Formula	Space group	System	Functional	Energy relative to the unstrained cell [meV/atom]	Mean in-plane stress, positive in tension [GPa]
K3Na6As2P	Immm	-3% biaxial strain in the (010) plane	PET-OMat-S (machine-learned potential)	5.471	-1.198
β-As2Te3	R-3m	+1.6% biaxial strain in the (0001) plane	rVV10	3.318	1.108
epsilon-Bi2O3	Pccn	+3% biaxial strain in the (100) plane	DFT-r2SCAN	8.597	2.400
Cd3In2GaP3Se3	Cm	+1.6% biaxial strain in the (010) plane, other dimensions held	DFT-PBEsol	5.708	2.159